DFT results

Compound	Symmetry	System	Functional	Result
rhombohedral Cd$_4$MgS$_3$Se$_2$	R3m, rhombohedral	-	HSE12	calculated E$_g$^dir 2.039 eV; orientationally averaged effective hole mass (harmonic average) 0.423 mₑ
rhombohedral GaIn$_6$P$_7$	R3, rhombohedral	-	LDA	calculated E$_g$^dir 0.731 eV
CsKInBi	R3m	at 1.5 GPa	AK13	calculated E$_g$^dir 1.266 eV
Ca2B2SiO7	P-421m	-	GW (G0W0 from PBEsol)	calculated E$_g$^dir 8.451 eV
monoclinic C$_5$FeO$_5$	C2/c, monoclinic	-	M06-SX	calculated E$_g$^dir 5.320 eV
monoclinic AlK$_3$P$_2$	C2/c, monoclinic	-	DD-RSH-CAM	calculated E$_g$^dir 2.689 eV
rhombohedral SrB$_2$PbO$_6$	R-3, rhombohedral	(0001) in-plane biaxial strain of +1.5%	HSE	calculated E$_g$^dir 4.312 eV; energy relative to the unstrained structure 3.404 meV atom⁻¹; average in-plane stress (σ$_{xx}$ + σ$_{yy}$)/2 (tensile > 0) 3.067 GPa
orthorhombic Al$_2$B$_2$N$_3$As	Imm2, orthorhombic	-	HSE	calculated E$_g$^dir 2.085 eV